| Compound | Theory | Remark | Site-to-site jump frequency per path along the easiest direction at 25 °C [s⁻¹] | Site-to-site jump frequency per path along the easiest direction at 100 °C [s⁻¹] | Site-to-site jump frequency per path along the easiest direction at 250 °C [s⁻¹] | Site-to-site jump frequency per path along the easiest direction at 400 °C [s⁻¹] |
|---|---|---|---|---|---|---|
| isolated Ru adatom on Cu(111) with 25% Si in the top layer | transition-state theory on RPBE with r2SCAN+rVV10's prefactor | not checked against measurements; a lower site may have been missed; functionals disagree on its spin; the added element's arrangement is assumed | 7.7e-11 | 2.9e-06 | 0.47 | 370 |
| a single Ru adatom on Ru(0001) with Zr in a quarter of its top layer | transition-state theory on RPBE with r2SCAN+rVV10's prefactor | not checked against measurements; the added element's arrangement is assumed | 1.2e-07 | 0.00096 | 28 | 8600 |